Simulation summary

With r2SCAN+rVV10, we obtain for Hf0.5Zr0.5O2:Ga (Pca2₁, 12.5% cation-site substitution, 3.12% of O sites vacant for charge balance) ((111) film, 0% epitaxial strain, one Hf14Zr14Ga4O62 SQS supercell) (remark: not checked against measurements) a calculated band gap (counting any defect levels) of 4.28 eV. Calculations on the rock-salt phase of MgO (coherent (001) epitaxy on NbN, no misfit relaxation, film symmetry I4/mmm) with DD-PBE0 on r2SCAN+rVV10 geometries (remark: not checked against measurements) yield a calculated band gap of 7.10 eV. Calculations on layered hexagonal (held flat) GaN with Gd on 41.7% of the cation sites (stress-free, one quasi-random Ga28Gd20N48 cell) with HSE06 on r2SCAN+rVV10 geometries (remark: this method missed its lab check; 4f levels left out) yield a calculated band gap (counting any defect levels) of 2.10 eV. Calculations on the 180° domain wall on the (10-10) plane in wurtzite SiC (zigzag IDB*, -2% biaxial strain in the c-plane) with r2SCAN+rVV10 (remark: not checked against measurements; small changes of the gap are unreliable) yield a calculated band gap (of a single domain, on the supercell's k-mesh) of 2.43 eV, a calculated band gap (with the walls, on the supercell's k-mesh) of 2.53 eV, a valence band edge relative to a single domain's of -0.03 eV and a conduction band edge relative to a single domain's of 0.07 eV. Calculations on monoclinic (P21/c) Hf0.5Zr0.5O2 with La on 6.25% of the cation sites, compensating vacancies on 1.56% of the O sites and uncompensated vacancies on 3.12% of the O sites (stress-free, one quasi-random Hf15Zr15La2O61 cell) with DFT-PBEsol (remark: not checked against measurements) yield a calculated band gap (counting any defect levels) of 0.45 eV. Calculations on tetragonal (P42/nmc) HfO2 with Sc on 3.12% of the cation sites and Nb on 3.12% of the cation sites (stress-free, one quasi-random Hf30ScNbO64 cell) with HSE06 on r2SCAN+rVV10 geometries (remark: not checked against measurements) yield a calculated band gap (counting any defect levels) of 4.94 eV. Calculations on wurtzite Al0.75Sc0.25N alloyed with Gd at 4.17% of the cation sites (zero stress, single Al34Sc12Gd2N48 SQS, homogeneous polarization switching via the nonpolar h-BN-like phase) with HSE06 on r2SCAN+rVV10 geometries (remark: 4f levels left out) yield a calculated band gap (at the transition state) of 2.93 eV. Calculations on tetragonal (P42/nmc) Hf0.5Zr0.5O2 with Al on 6.25% of the cation sites, compensating vacancies on 1.56% of the O sites and uncompensated vacancies on 1.56% of the O sites (stress-free, one quasi-random Hf15Zr15Al2O62 cell) with DFT-PBEsol (remark: not checked against measurements) yield a calculated band gap (counting any defect levels) of 1.16 eV. Calculations on layered hexagonal Al0.67Sc0.33N co-doped with 8.33 cat% Mg and 8.33 cat% Hf, held flat (relaxed lattice parameters and positions (zero stress), one Al24Sc16Hf4Mg4N48 SQS, no configurational averaging) with DFT-PBEsol (remark: the same calculation in HSE06 missed its lab check) yield a calculated band gap (counting any defect levels) of 1.11 eV. With HSE06 on r2SCAN+rVV10 geometries, we obtain for Hf0.5Zr0.5O2:Al (Pca2₁, 6.25% cation-site substitution, 1.56% of O sites vacant for charge balance) ((001) film, +1% epitaxial strain, one Hf15Zr15Al2O63 SQS supercell) (remark: not checked against measurements) a calculated band gap (counting any defect levels) of 5.11 eV. With r2SCAN+rVV10, we obtain for Pca2₁ ZrO2 with 6.25% Si on the cation sites (relaxed lattice parameters and positions (zero stress), one Zr30Si2O64 SQS, no configurational averaging) (remark: not checked against measurements) a calculated band gap (counting any defect levels) of 4.29 eV. Calculations on tetragonal (P42/nmc) ZrO2 with Ba on 3.12% of the cation sites and compensating vacancies on 1.56% of the O sites (clamped to the polar phase's (001) plane at -1% biaxial strain, in its own lowest orientation, one quasi-random Zr31BaO63 cell) with HSE06 on r2SCAN+rVV10 geometries (remark: not checked against measurements) yield a calculated band gap (counting any defect levels) of 5.57 eV. Calculations on GaN:Er (50 cat%), layered hexagonal structure with the layers fixed flat (relaxed lattice parameters and positions (zero stress), one Ga24Er24N48 SQS, no configurational averaging) with DFT-r2SCAN (remark: the same calculation in HSE06 missed its lab check; 4f levels left out) yield a calculated band gap (counting any defect levels) of 1.47 eV. With HSE06 on r2SCAN+rVV10 geometries, we obtain for layered hexagonal GaN co-doped with 4.17 cat% Zn and 4.17 cat% Hf, held flat (relaxed lattice parameters and positions (zero stress), one Ga44Zn2Hf2N48 SQS, no configurational averaging) (remark: this method missed its lab check) a calculated band gap (counting any defect levels) of 2.65 eV. Calculations on the rutile modification of TiO2 ((101)-oriented film, in-plane lattice parameters fixed to those of MoO2, space group P1) with HSE06 on r2SCAN+rVV10 geometries (remark: not checked against measurements) yield a calculated band gap of 3.64 eV. Calculations on (Mg, F) co-doped anatase TiO2 (1 Mg_Ti + 2 F_O in 8 f.u.) (most stable of the configurations tested, unstressed, monoclinic Cm) with HSE06 on r2SCAN+rVV10 geometries (remark: not checked against measurements) yield a calculated band gap of 3.58 eV. Calculations on wurtzite GaN with Ge on 6.25% of the cation sites and compensating vacancies on 2.08% of the cation sites (stress-free, one quasi-random Ga44Ge3N48 cell, lowest unconstrained path found for polarization reversal in 48 formula units) with HSE06 on r2SCAN+rVV10 geometries yield a calculated band gap (at the transition state) of 2.39 eV. With r2SCAN+rVV10, we obtain for P42/nmc-phase ZrO2 whose cation sites are 9.38% Zn and whose O sites are 4.69% vacant, the vacancies compensating the dopant (relaxed lattice parameters and positions (zero stress), one Zr29Zn3O61 SQS, no configurational averaging) (remark: not checked against measurements; the tetragonal cell is distorted, and is tetragonal only on average) a calculated band gap (counting any defect levels) of 3.99 eV. Calculations on P42/nmc-phase Hf0.25Zr0.75O2 whose cation sites are 6.25% Sc and whose O sites are 1.56% vacant, the vacancies compensating the dopant (relaxed lattice parameters and positions (zero stress), one Zr23Hf7Sc2O63 SQS, no configurational averaging) with r2SCAN+rVV10 (remark: not checked against measurements) yield a calculated band gap (counting any defect levels) of 4.53 eV. With DFT (LDA), we obtain for AlN (wurtzite), Zn content 16.7% and Zr content 16.7% of cation sites ((0001) film, +3% epitaxial strain, one Al32Zn8Zr8N48 SQS supercell) (remark: the same calculation in HSE06 missed its lab check) a calculated band gap (counting any defect levels) of 1.61 eV. With DFT-HSE06, we obtain for P42/nmc-phase HfO2 whose cation sites are 6.25% Pb and whose O sites are 3.12% vacant, the vacancies compensating the dopant (relaxed lattice parameters and positions (zero stress), one Hf30Pb2O62 SQS, no configurational averaging) (remark: not checked against measurements; the tetragonal cell is distorted, and is tetragonal only on average) a calculated band gap (counting any defect levels) of 4.75 eV. Calculations on (Li, Sc)-codoped ZnO in the rocksalt structure (25% and 25% of cation sites, respectively) (relaxed lattice parameters and positions (zero stress), one Zn24Li12Sc12O48 SQS, no configurational averaging) with DFT-PBEsol (remark: the same calculation in HSE06 missed its lab check) yield a calculated band gap (counting any defect levels) of 2.54 eV. With HSE06 on r2SCAN+rVV10 geometries, we obtain for wurtzite AlN with Sc on 33.3% of the cation sites, with the dopants confined to every second basal plane (stress-free, Al32Sc16N48 cell) (remark: this method missed its lab check) a calculated band gap (counting any defect levels) of 4.79 eV. With DFT-PBEsol, we obtain for Pca2₁ HfO2 with 6.25% Ta on cation sites and 3.12% N on anion sites (relaxed lattice parameters and positions (zero stress), one Hf30Ta2O62N2 SQS, no configurational averaging) (remark: not checked against measurements) a calculated band gap (counting any defect levels) of 3.54 eV.